| Crystal | Case | Method | Remark | E_f + E_m (lowest formation energy, long-range migration barrier), q = +1 [eV] |
|---|---|---|---|---|
| H interstitial in amorphous InGaZnO4 | 168-atom model no. 4, E_F = E_CBM, chemical potential from ½H2 | DD-PBE0 | a learned potential made the glass; the activation energy is too high, to judge by measurements; the highest saddle's energy is only estimated | 0.79 |